Task: estimate the r2SCAN+rVV10 result for one HF molecule in amorphous organosilicate dielectric (SiCOH) with a CH2 bridge fraction of 0.25 (model composition Si32C16O48H32) (at the TS, bottleneck of one cell, ring = 7 Si + 7 O, d(bottleneck center–nearest atom) = 2.42 Å in the unperturbed host, guest–host d_min = 1.59 Å for H···O) (remark: the glass is a bond-switching model).
Answer: net molecular charge (Bader) -0.05 e, intramolecular bond distance 0.954 Å, largest single-atom displacement of the glass network 0.27 Å and energy cost of deforming the glass 0.16 eV

Task: estimate the r2SCAN+rVV10 result for one HF molecule in phosphosilicate glass with one P to eight Si (modelled as Si32P4O74) (at one cell's lowest site, centred 2.25 Å from the nearest atom of the undisturbed glass, closest contact H to O 1.48 Å, at rest) (remark: the glass is a bond-switching model).
Answer: net molecular charge (Bader) -0.05 e, intramolecular bond distance 0.979 Å, largest single-atom displacement of the glass network 0.24 Å and energy cost of deforming the glass 0.12 eV